Compound, Space group, System, Method, Average DOS within approximately ±0.4 eV of the Fermi level [states/eV per atom]
Mo3 S6 Se2 Ti1, Pmm2, "V_S^× defect (next to 2 Mo and 1 Ti), 24-atom cell", r²SCAN+D3(BJ), 0.215